DFT results

At the r2SCAN level, Ni3InTe2 (space group I4/mmm) shows an interband ε2 (0.5 eV) of 57, an interband ε2 (0.75 eV) of 32, an interband ε2 (1 eV) of 24, an interband ε2 (1.25 eV) of 20, an interband ε2 (1.5 eV) of 16 and an interband ε2 (2 eV) of 19. According to r2SCAN+rVV10, Ba2La3Se6 (space group C2/m) has an interband ε2 (0.5 eV) of 0.49, an interband ε2 (0.75 eV) of 0.13, an interband ε2 (1 eV) of 0.30, an interband ε2 (1.25 eV) of 0.45, an interband ε2 (1.5 eV) of 0.44 and an interband ε2 (2 eV) of 0.61. According to r2SCAN, BaAgZn2 (space group Cmcm) has an interband ε2 (3 eV) of 9.7 and an interband ε2 (5 eV) of 2.3. According to r2SCAN, ScPt2ZnGa2 (space group P-3m1) has an interband ε2 (0.5 eV) of 75, an interband ε2 (0.75 eV) of 42, an interband ε2 (1 eV) of 24, an interband ε2 (1.25 eV) of 15, an interband ε2 (1.5 eV) of 14 and an interband ε2 (2 eV) of 13. According to r2SCAN, Zn$_{6}$Ba$_{2}$Ge$_{3}$ (space group P$\bar{6}$2m, hexagonal) has an interband ε2 (3 eV) of 18 and an interband ε2 (5 eV) of 6.0. According to r2SCAN, Sn$_{3}$In$_{2}$Sr$_{3}$ (space group Cmcm, orthorhombic) has an interband ε2 (3 eV) of 14 and an interband ε2 (5 eV) of 4.6. According to r2SCAN, CsCl-type OsHf has an interband ε2 (3 eV) of 26 and an interband ε2 (5 eV) of 14. According to r2SCAN, CaYCu4Si4 (space group P4/mmm) has an interband ε2 (0.5 eV) of 28, an interband ε2 (0.75 eV) of 26, an interband ε2 (1 eV) of 25, an interband ε2 (1.25 eV) of 16, an interband ε2 (1.5 eV) of 13 and an interband ε2 (2 eV) of 13. According to r2SCAN, SnAu$_{4}$Y (space group P6/mmm, hexagonal) has an interband ε2 (3 eV) of 6.0 and an interband ε2 (5 eV) of 7.5. At the r2SCAN level, Ag$_{4}$MgY$_{3}$ (space group P4/mmm, tetragonal) shows an interband ε2 (0.5 eV) of 88, an interband ε2 (0.75 eV) of 44, an interband ε2 (1 eV) of 24, an interband ε2 (1.25 eV) of 14, an interband ε2 (1.5 eV) of 7.7 and an interband ε2 (2 eV) of 5.3. According to r2SCAN, MoNbZr (space group I4mm, tetragonal) has an interband ε2 (3 eV) of 19 and an interband ε2 (5 eV) of 15. According to r2SCAN, ordered ScPd$_{2}$Ga$_{0.5}$Al$_{0.5}$ (space group P4/mmm, tetragonal) has an interband ε2 (0.5 eV) of 37, an interband ε2 (0.75 eV) of 22, an interband ε2 (1 eV) of 22, an interband ε2 (1.25 eV) of 29, an interband ε2 (1.5 eV) of 14 and an interband ε2 (2 eV) of 5.8. At the r2SCAN level, HfZrIr (space group Pnma) shows an interband ε2 (3 eV) of 14 and an interband ε2 (5 eV) of 12. At the r2SCAN level, Al$_{5}$Pd$_{2}$Mg (space group Immm, orthorhombic) shows an interband ε2 (0.5 eV) of 56, an interband ε2 (0.75 eV) of 53, an interband ε2 (1 eV) of 44, an interband ε2 (1.25 eV) of 37, an interband ε2 (1.5 eV) of 26 and an interband ε2 (2 eV) of 19. At the r2SCAN level, ordered Ca$_{2}$Mg$_{0.5}$Zn$_{0.5}$Ga (space group R$\bar{3}$m, rhombohedral) shows an interband ε2 (0.5 eV) of 96, an interband ε2 (0.75 eV) of 49, an interband ε2 (1 eV) of 20, an interband ε2 (1.25 eV) of 14, an interband ε2 (1.5 eV) of 14 and an interband ε2 (2 eV) of 13. At the r2SCAN level, SnIr$_{4}$La$_{2}$As$_{3}$ (space group P$\bar{4}$m2, tetragonal) shows an interband ε2 (3 eV) of 13 and an interband ε2 (5 eV) of 11.